| crystal | space group | system | method | calculated band gap [eV] |
|---|---|---|---|---|
| Ba4As2HBr | R-3m | +3% biaxial strain in the (0001) plane | WC | 1.28 |